Computed values

hydroxylated hexagonal La2O3(0001), with 10.0 OH per nm², surface O atom (bonded to 4 La; 2.4 Å below the surface's top heavy atom; one of 5 alike) by r2SCAN ΔSCF on r2SCAN+rVV10 geometries (remark: its lab check passed, but had no case like this; one of several forms of this termination; the surface is metastable, as it has a lower form; the substrate's O line converged slowly; a little less sure, as it converged slowly) => E_B(O 1s) − E_B(substrate O 1s) 0.08 eV, final-state term of ΔE_B(O 1s) relative to the substrate peak 0.21 eV
ZnInGaO₄ (space group R3m, #160), substitutional Nb impurity at the Zn site (Nb_{Zn}), ordered model, charge +3, no free-carrier scattering, 1e20 defects/cm³ by r2SCAN + T-matrix and Boltzmann transport (remark: this method missed its lab check on dopants that give free carriers; the real, disordered material conducts heat much less well) => mode-averaged phonon scattering rate at 0.5 THz due solely to defect-induced mass disorder 0.00093 ns⁻¹, mode-averaged phonon scattering rate at 1 THz due solely to defect-induced mass disorder 0.017 ns⁻¹, mode-averaged phonon scattering rate at 1.5 THz due solely to defect-induced mass disorder 0.11 ns⁻¹, mode-averaged phonon scattering rate at 2 THz due solely to defect-induced mass disorder 0.54 ns⁻¹, mode-averaged phonon scattering rate at 3 THz due solely to defect-induced mass disorder 8.2 ns⁻¹, mode-averaged phonon scattering rate at 4 THz due solely to defect-induced mass disorder 17 ns⁻¹
a-InGaZnO (In:Ga:Zn = 4:1:1), 12 Ga atoms, defect-free, quenched sample 2 by r2SCAN with semicore states (remark: such values missed their lab check; a learned potential made the glass) => average magnitude of the ⁷¹Ga quadrupole coupling constant C_Q over all Ga atoms 17.4 MHz, average absolute ⁷¹Ga NQCC (C_Q) across the 7 sites bonded to 4 O atoms 18.5 MHz, average absolute ⁷¹Ga NQCC (C_Q) across the 5 sites bonded to 5 O atoms 15.7 MHz
sapphire (Al₂O₃), C–C defect pair (C_{O}–C_{O}), charge -2, C1 symmetry, local vibrational mode: the 2nd highest of 2 found about its light atoms, shared by the defect's C and C by HSE06 at r2SCAN's lattice (remark: its lab check passed, but had no case like this) => mode frequency (harmonic) 963 cm-1
amorphous SiO₂ with 4.1×10¹⁴ OH/cm², reaction [C4H12NSi]* + Mo(CO)6 → [C4H12NSi]Mo(CO)5* + CO at a full inhibitor layer of bis(dimethylamino)dimethylsilane (bound by SiMe2(NMe2)2 + H* → SiC4H12N* + C2H7N; 2.1 per nm²), 1.45 nm² cell by r2SCAN+rVV10 (remark: one patch of a glass that a learned potential made; the slab has a lower form) => d_TS(Mo–N), reacting atoms 3.00 angstrom, d_TS(Mo–C), reacting atoms 2.82 angstrom
reaction 2 Ni(CH2CHCH2)Cp(g) + 4 SiHCl3(g) → Ni2Si(s) + 3 SiCl4(g) + 2 CpH(g) + 2 CH3CHCH2(g) by RPBE//rev-vdW-DF2 (remark: this method missed its lab check, putting depositions too far uphill) => reaction energy from total electronic energies -3.43 eV, reaction free energy ΔG(T = 200 °C, p_i = 1 bar for each gas) -3.81 eV, reaction free energy ΔG(T = 300 °C, p_i = 1 bar for each gas) -3.93 eV, reaction free energy ΔG(T = 400 °C, p_i = 1 bar for each gas) -4.05 eV
a-InGaZnO (In:Ga:Zn = 5:1:6), O atom (bonded to 4 In; 2.48 Å from the defect) at an O vacancy (charge +2; the missing O was bonded to 4 In; nearest metals In at 1.8 Å, In at 2.2 Å, In at 2.2 Å, In at 2.8 Å and In at 3.6 Å) by HSE06 on r2SCAN geometries (remark: such values missed their lab check; a learned potential made the glass; includes a lasting rearrangement of the glass) => NQCC C_Q for ¹⁷O 3.18 MHz
bare monoclinic ZrO2(-111), Cl atom (bonded to Hf, and to 2 Zr of the surface) of intact adsorbed HfCl4, coverage 0.75 per nm² by r2SCAN on r2SCAN+rVV10 geometries (remark: partly dissociated, with a bond stretched by over 18%) => Cl Bader charge (ground state) -0.73 e, atoms-in-molecules (AIM) charge on Cl with the core vacancy present and its charge counted 0.00 e, adsorbate Bader electron gain in the core-hole state (overstates charge transfer) 0.19
CuAu-ordered GaAlAs₂, substitutional Sb impurity at the Ga site (Sb_{Ga}), an ordered alloy by DD-RSH-CAM => zero-phonon line energy E_ZPL for capture of an electron by the defect with charge +2 1.12 eV, reorganisation energy λ for electron capture by a centre of charge +2 0.23 eV, average phonon energy for electron capture in charge state +2 28 meV, lower bound to the Huang-Rhys S factor for electron capture at a centre in charge state +2 8.1, classical barrier for nonradiative electron capture in the +2 charge state 0.87 eV, photoluminescence peak energy for radiative recombination of a conduction-band electron with the defect in charge state +2 0.89 eV
beta-Ga2O3 (space group C2/m), vacancy of Ga, on the Ga site with 4 O neighbours at a mean 1.84 Å, net spin 1 μB at charge -2 and 0 μB at charge -3, in a metastable form at charge -3 by HISS (remark: one charge is never the lowest (negative U); an unsure charge correction; this method missed its lab check) => (2−/3−) CTL above the VBM 3.04 eV, (2−/3−) CTL below the CBM 2.35 eV
Ge(111), with one H on each top Ge atom, band of the symmetric Hf-Cl stretch of Cl bonded to Hf (one mode per cell) at the reacting site after the step Ge-H* + HfCl4 → Ge-HfCl3* + HCl, 1.2 nm² cell by rev-vdW-DF2 (remark: the product may have lower forms) => harmonic normal-mode frequency 373 cm-1
MgAu2Ga (space group P63/mmc), r2SCAN structure by LAK + Boltzmann transport with a constant mean free path (remark: the same calculation in r2SCAN missed its lab check; so anisotropic that a polycrystal's value can lie far from the mean) => ordinary low-field Hall coefficient R_H for B ∥ a at 295 K (negative for electrons) 4.33 ×10⁻¹⁰ m³/C, 295 K low-field ordinary Hall coefficient (B along c, electrons negative, holes positive) 1.11 ×10⁻¹⁰ m³/C, ordinary Hall coefficient R_0 in the weak-field limit at 295 K, averaged over directions (negative for electron-like carriers) 3.26 ×10⁻¹⁰ m³/C
adsorbate-free Al(111), C atom (in C8H10O2Ru; bonded to 3 C and Ru; one of 2 alike) of the adsorbed product of the step Ru(dmbd)(CO)3 → Ru(dmbd)(CO)2* + CO* (dmbd = 2,3-dimethylbutadiene), coverage 0.91 per nm² by PBEsol ΔSCF on r2SCAN+rVV10 geometries (remark: its lab check passed, but had no case like this; the product may have lower forms) => C 1s binding energy (referenced to the Fermi level, calibrated to one measured line) 285.25 eV
CH₂-bridged OSG (SiCOH) with CH₂ at 25% of the bridging sites (modeled as Si₃₂C₁₆O₄₈H₃₂), reaction Si-O + NH3 → Si-NH2 + H-O of one molecule with one Si-O bond, at one 1.62 Å bond picked for a low transition state, with the attacked Si bonded to 4 O, and the leaving O to 2 Si at an angle of 162° to the bond by r2SCAN+rVV10 (remark: this method missed its lab check on reaction energies; the glass is a bond-switching model) => reaction Gibbs energy at 25 °C and 1 bar partial pressure of each gas 0.69 eV, reaction Gibbs energy at 400 °C and 1 bar partial pressure of each gas 1.29 eV, reaction Gibbs energy at 900 °C and 1 bar partial pressure of each gas 2.03 eV
WSi₂ (space group I4/mmm, #139), C11b structure, in compression along [100], other stresses relaxed by DFT (PBEsol) (remark: not checked against measurements; in r2SCAN an instability sets in before the peak) => first-peak true compressive stress of the perfect crystal 52.8 GPa, compressive ε_eng at σ_peak 13.6 %
a-Si₃N₄ with 4.3 NH₂/nm² and 4.3 NH/nm², reaction N-H* + MoO2Cl2 → N-MoO2Cl* + HCl at a full inhibitor layer of benzenethiol (bound by PhSH + NH2* → C6H5S* + NH3; 3.4 per nm²), 1.16 nm² cell, gas at 10 Pa by transition-state theory on r2SCAN+rVV10 (remark: not checked against measurements; its edge-sharing tetrahedra may be unusually reactive; one patch of a glass that a learned potential made; the slab has a lower form; with estimated vibrations) => Arrhenius activation energy of the reaction from the adsorbed state at 400 °C 1.41 eV, log10 of the first-order pre-exponential factor for reaction of the adsorbed species in s⁻¹ at 400 °C 13.2, log10 of the rate constant from the adsorbed state in s⁻¹ at 400 °C 2.6, log10(k_rev/s⁻¹) at 400 °C 9.6, Arrhenius activation energy for desorption of the gaseous product at 400 °C 0.33 eV, log10(A_des / s⁻¹) for the gaseous product at 400 °C 15.4
the aqueous equilibrium [VO(OH)3] + C2H4O2 ⇌ [VO(C2H3O2)(OH)2(H2O)], ligand, in any protonation state: acetate by r2SCAN-D4/SMD//B3LYP-D4 with no outer waters (remark: not checked against measurements, and ωB97M-V/SMD's mean absolute error on binding constants is 8.1 log units) => log K_eq at 25 °C -2.6
adsorbate-free Si(100) with buckled Si-Si dimers in a p(2×2) arrangement, Cl atom (bonded to Si of the surface) of reacted HCl (split into Cl (on Si) and H (on Si)), coverage 0.85 per nm² by HSE06 ΔSCF on r2SCAN+rVV10 geometries (remark: other products may be lower) => Cl 2p3/2 binding energy (referenced to the vacuum level of the adsorbate-free surface, calibrated to one measured line) 203.95 eV
Ca₂MgPd₂ (space group Immm, #71), (100) top surface, current along [010], single crystal with fully diffuse surfaces by r2SCAN + a Boltzmann size-effect model (remark: not checked against measurements; its bulk resistivity comes from a calculation that missed its lab check) => thin-film resistivity at 295 K and 5 nm thickness 17.3 μΩ-cm, thin-film resistivity at 295 K and 10 nm thickness 12.7 μΩ-cm, thin-film resistivity at 295 K and 20 nm thickness 10.1 μΩ-cm
wurtzite-structure Ga₀.₇₅Sc₀.₂₅N with 4.17% of its cation sites occupied by Y, stress-free, one quasi-random Ga34Sc12Y2N48 cell, single domain by HSE06 hybrid DFT (remark: not checked against measurements) => elastic stiffness coefficient c11 (Voigt notation) 292 GPa, elastic stiffness coefficient c12 (Voigt notation) 138 GPa, elastic stiffness coefficient c13 (Voigt notation) 118 GPa, elastic stiffness coefficient c33 (Voigt notation) 249 GPa, elastic stiffness coefficient c44 (Voigt notation) 81 GPa
the gas-phase reaction [AlH2I]2 → 2 AlH2I by a collision-limit estimate on CCSD(T)//PBE0-D3(BJ) (remark: not checked against measurements) => upper-bound log10 k(p→∞) at 200 °C, with k in s⁻¹ 4.6, upper-bound log10 k(p→∞) at 300 °C, with k in s⁻¹ 7.0, upper-bound log10 k(p→∞) at 400 °C, with k in s⁻¹ 8.7
H_i in the interfacial region of GeO₂ on Ge(001), 1.7 Å into the amorphous GeO2 from interface 1, bonded to 1 O at charge +1, bonded to 1 H at charge -1 by HSE06 hybrid DFT (remark: one site in one model; one charge is only metastable; the H stays a proton, with its electrons on the stack's own atoms; this method missed its lab check) => ε_vert(0→+1) − E_V(Ge) 0.23 eV, relaxation energy after the vertical transition from charge 0 to +1 0.50 eV, mass-weighted structural difference between the equilibrium geometries in charge states +1 and 0 6.5 amu^½ Å
a-AlF₃, reaction Al* + PMe3(g) → Al(PMe3)* at a top Al atom (originally bonded to 5 F), 1.39 nm² cell by HSE06-D3(BJ)//r2SCAN+rVV10 (remark: not checked against measurements; a state may be metastable; one site of one small amorphous model) => reaction energy of the ligand's uptake -1.21 eV
gas-phase dissociative ionization e⁻ + ZnEt2(NHMe2) → ZnEt(NHMe2) + C2H5⁺ + 2 e⁻ by PBE0-D3(BJ)//ωB97X-D3(BJ) (remark: not checked against measurements) => thermodynamic threshold (T = 0 K) 10.92 eV